Computed values

KCoTe2 [R3m] / PET-OMat-S (machine-learned potential) (remark: without LO-TO splitting) / highest-frequency Γ mode without LO–TO splitting 218 cm^-1
hexagonal yttrium oxysulfide / MACE-MPA-0 (machine-learned potential) / formation energy per atom -3.29 eV atom⁻¹
MgCd3S2Se2 [R3m] / DFT (PBEsol) / theoretical band gap 0.00 eV
TiHf2S2Se4 [P3m1] / r²SCAN+D3(BJ) / unit-cell parameter a 3.646 Å / c-axis length 18.13 Å / crystallographic density Dx 6.246 g/cc / mean nearest-neighbor separation 2.586 Å / shortest S–X distance (X in the first shell) 2.544 Å / maximum distance from S to its first-shell neighbors 2.544 Å
calcite-type scandium borate / DFT (r2SCAN) / C44 82.67 GPa / highest Γ-point phonon frequency of the simulation cell 1221 cm^-1 / ν_VRH 0.290 / longitudinal sound speed in the polycrystalline material 9.223 km s⁻¹ / transverse wave speed cT in a polycrystalline solid 5.018 km s⁻¹ / ΘD (elastic) 771.4 K
cadmium mercury zinc sulfide (Cd2Hg2ZnS5) [I-4m2] / DFT (r2SCAN) / average electron effective mass 0.11 m_e
intermetallic TiIrRhPt [Pmmm] / PET-OMAD-S (machine-learned potential) / average volume per atom 14.1 Å³ per atom
intermetallic HfTaNbIr [F-43m] / DFT (PBEsol) / formation energy per atom -0.44 eV atom⁻¹
intermetallic Ni3PdCd8 [Pm-3m], lattice fixed to that of Ni3PdIn8 / LDA (VWN) (remark: doubtful) / DOS within ~0.4 eV of EF 0.459 states/eV per atom
MnAg2AuS4 [I-42m] / TM (remark: doubtful: the cell and its end members may not have kept one structure) / formation energy referenced to the I-42m phases of MnAg3S4 and MnAu3S4 -1.334 meV/atom
SnGe4SSe4 [R3m] / hybrid DFT (HSE06) / average electron effective mass 0.25 m_e
yttrium scandium aluminum nitride (YSc2Al2N5) [Cm] / DFT (PBEsol) / average electron effective mass 0.30 m_e
sodium cadmium sulfide (Na2CdS2) [P3m1] / SOGGA / average volume per atom 21.6 Å³ per atom
Bi2ScAlO6 [R3] / DFT (r2SCAN) / formation energy per atom -2.40 eV atom⁻¹
Ga3Cs3SbAs2H3 [R3] / PBE0-1/3 / transverse wave speed cT in a polycrystalline solid 2.100 km s⁻¹ / ΘD (elastic) 234.9 K
CsTlIn2I4 [P2/m], -0.5% uniaxial strain along [010] / DFT (PBEsol) / mean high-frequency relative permittivity 5.620 / direction-averaged n(0) 2.371